| crystal | symmetry | case | theory | remark | result | observed |
|---|---|---|---|---|---|---|
| HfZr9In2 | P4/mmm | - | r2SCAN+rVV10 | - | net magnetization 0.00 μB per atom | - |
| BiLaO<sub>2</sub>I<sub>2</sub> | P4mm, #99 | - | optB86b-vdW | - | density 6.90 g cm⁻³; energy above the lowest-energy combination of other phases 20 meV atom⁻¹ | - |
| Zr9Co7In14 | Fm-3m | - | r2SCAN+rVV10 | - | E<sub>f</sub> -0.35 eV atom⁻¹ | - |
| Cu2HgSiS4 | Pmn21 | neutral S vacancy, S-rich | hybrid DFT (HSE06) | - | energy of formation 2.13 eV | - |
| Zr2CSe MAX phase | P63/mmc | - | DFT (PBEsol) | - | modulus of rigidity 115 GPa; elastic modulus (E) 281 GPa | - |
| c-BAs | - | (210) facet | DFT (r2SCAN) | may be polar | surface energy 1.83 J/m2 | - |
| Mo<sub>2</sub>HfO<sub>8</sub> | P2<sub>1</sub>3, #198 | - | hybrid DFT (HSE06) | - | calculated E<sub>g</sub>^dir 5.09 eV | - |
| CIPS (InCuP<sub>2</sub>S<sub>6</sub>) | Cc, #9 | - | DFT (r2SCAN) | - | net magnetization 0.00 μB per atom | - |
| Ni<sub>2</sub>LuSi<sub>2</sub> | I4/mmm, #139 | (102) facet, no spin | DFT (r2SCAN) | - | surface energy 1.85 J/m2 | - |
| ErNiGe | Pnma | - | DFT (r2SCAN) | - | density 9.68 g cm⁻³; energy above the lowest-energy combination of other phases -46 meV atom⁻¹; electronic density of states at the Fermi level N(E<sub>F</sub>) 0.51 per eV per atom | - |
| AuCdRbS<sub>2</sub> | Pcca, #54 | - | hybrid DFT (HSE06) | - | calculated band gap E<sub>g</sub> 2.97 eV | AuCdRbS2 (orthorhombic): band gap 2.81 eV |
| Sc2Se3 | Fddd | interstitial Mg | the study of a defect (r2SCAN, against HSE06's band edges) | - | defect formation energy (DFE) with E<sub>F</sub> at the center of the band gap, under defect-favoring growth conditions -1.05 eV; interstitial E<sub>f</sub> at E<sub>F</sub> = E<sub>g</sub>/2 (elemental chemical potential) -2.01 eV | - |
| V<sub>4</sub>SiC<sub>2</sub> | Cmcm, #63 | - | DFT (r2SCAN) | - | modulus of rigidity 127 GPa; elastic modulus (E) 324 GPa | - |
| ZnBa<sub>2</sub>Ge<sub>2</sub>OS<sub>6</sub> | P-42<sub>1</sub>m, #113 | - | r2SCAN+rVV10 | - | ε<sub>STH</sub> − ε<sub>VBM</sub> 1.64 eV; hole self-trapping energy 0.573 eV | - |
| Mg2Rh | I4/mmm | - | DFT (r2SCAN) | - | modulus of rigidity 47 GPa; elastic modulus (E) 116 GPa | - |
| Pd<sub>5</sub>Te | C2/m, #12 | - | RPBE | - | RPBE E<sub>ad</sub>(OOH) 4.04 eV | - |
| ZnMg<sub>3</sub>Te<sub>4</sub> | P-43m, #215 | Si-on-Te substitution | the study of a defect (r2SCAN+rVV10, against HSE06's band edges) | - | defect formation energy (DFE) with E<sub>F</sub> at the center of the band gap, under defect-favoring growth conditions 3.04 eV | - |
| SnHgLi<sub>2</sub>Te<sub>4</sub> | I-42m, #121 | - | HSE06+D3 | - | mean atomic volume 30.4 Å3/atom | - |
| Zn<sub>2</sub>Gd | Imma, #74 | (121) facet | DFT (r2SCAN) | - | surface energy 1.10 J/m2 | - |
| Pd<sub>2</sub>Se<sub>3</sub> | Pmmn, #59 | - | DFT (r2SCAN) | - | calculated band gap E<sub>g</sub> 0.27 eV | - |
| AlSc<sub>4</sub>N<sub>3</sub> | P6<sub>3</sub>/mmc, #194 | - | r2SCAN+rVV10 | - | E<sub>f</sub> -1.79 eV atom⁻¹ | - |
| Cr<sub>47</sub>ZrC<sub>48</sub> | P-62m, #189 | - | DFT (r2SCAN) | - | mean atomic volume 8.3 Å3/atom | - |
| Tl4V2O7 | P-3m1 | - | DFT (r2SCAN) | - | modulus of rigidity 14 GPa; elastic modulus (E) 38 GPa | - |
| Sn<sub>3</sub>Ir<sub>2</sub> | P6<sub>3</sub>/mmc, #194 | (0001) facet | DFT (PBEsol) | - | work function 4.20 eV | - |